{"formula": "Ba2HfO4(0 0 1) surface", "sg": "I4/mmm", "xc": "r²SCAN", "remark": "on (001), next to Ba and O", "barrier to splitting adsorbed H2 in r2SCAN [eV]": 0.18, "barrier to splitting gaseous H2 in r2SCAN [eV]": 0.074, "energy of H2's fragments side by side in r2SCAN [eV]": 0.02, "transition-state energy for splitting H2 in r2SCAN [eV]": 0.07}
{"formula": "spinel copper cobalt sulfide(1 0 0) surface", "xc": "r²SCAN", "remark": "on (100), next to Co and S", "barrier to splitting adsorbed H2 in r2SCAN [eV]": 0.71, "barrier to splitting gaseous H2 in r2SCAN [eV]": 0.491, "energy of H2's fragments side by side in r2SCAN [eV]": 0.02, "transition-state energy for splitting H2 in r2SCAN [eV]": 0.49}
{"formula": "CdZn2Se3(0 1 0) surface", "sg": "Cc", "xc": "r²SCAN", "remark": "on (010), next to Cd and Se", "barrier to splitting adsorbed H2 in r2SCAN [eV]": 1.19, "barrier to splitting gaseous H2 in r2SCAN [eV]": 1.125, "energy of H2's fragments side by side in r2SCAN [eV]": 1.02, "transition-state energy for splitting H2 in r2SCAN [eV]": 1.13}
{"formula": "stannite-type CuZn2GaS4(1 0 2) surface", "xc": "r²SCAN", "remark": "on (102), next to Ga and S", "barrier to splitting adsorbed H2 in r2SCAN [eV]": 0.74, "barrier to splitting gaseous H2 in r2SCAN [eV]": 0.674, "energy of H2's fragments side by side in r2SCAN [eV]": -0.16, "transition-state energy for splitting H2 in r2SCAN [eV]": 0.67}
{"formula": "Gd3GaO6(1 1 0) surface", "sg": "Cmc21", "xc": "r²SCAN", "remark": "on (110), next to Gd and O", "barrier to splitting adsorbed H2 in r2SCAN [eV]": 0.47, "barrier to splitting gaseous H2 in r2SCAN [eV]": 0.343, "energy of H2's fragments side by side in r2SCAN [eV]": -0.10, "transition-state energy for splitting H2 in r2SCAN [eV]": 0.34}
{"formula": "Ni2AlO4(1 0 0) surface", "sg": "Fd-3m", "xc": "r²SCAN", "remark": "on the Al side of (100), next to Ni and O", "barrier to splitting adsorbed H2 in r2SCAN [eV]": 0.77, "barrier to splitting gaseous H2 in r2SCAN [eV]": 0.65, "transition-state energy for splitting H2 in r2SCAN [eV]": 0.65}
{"formula": "Tl2TiO3(1 0 1) surface", "sg": "Pnma", "xc": "r²SCAN", "remark": "on (101), nearest to O and Tl", "barrier to splitting adsorbed H2 in r2SCAN [eV]": 0.88, "barrier to splitting gaseous H2 in r2SCAN [eV]": 0.792, "transition-state energy for splitting H2 in r2SCAN [eV]": 0.79}
{"formula": "ScMoO2", "sg": "P2/c", "case": "(001) surface", "xc": "r²SCAN", "remark": "on (001), next to Mo", "barrier to splitting adsorbed H2 in r2SCAN [eV]": 0.91, "barrier to splitting gaseous H2 in r2SCAN [eV]": 0.809, "energy of H2's fragments side by side in r2SCAN [eV]": 0.14, "transition-state energy for splitting H2 in r2SCAN [eV]": 0.81}
{"formula": "CaZnBi2(1 0 5) surface", "sg": "I4/mmm", "xc": "r²SCAN", "remark": "on the Bi side of (105), next to Bi and Ca", "barrier to splitting adsorbed H2 in r2SCAN [eV]": 0.77, "barrier to splitting gaseous H2 in r2SCAN [eV]": 0.649, "energy of H2's fragments side by side in r2SCAN [eV]": 0.42, "transition-state energy for splitting H2 in r2SCAN [eV]": 0.65}